First-principles data

* beta-SrHN, (010)-oriented surface, film thickness 3.9 Å: GGA-PBEsol electron affinity (EA) 1.68 eV
* monoclinic Sr2SiO4 (distrontium silicate) in P21/m, #11, (110)-oriented surface, film thickness 7.7 Å: LDA electron affinity (EA) 1.41 eV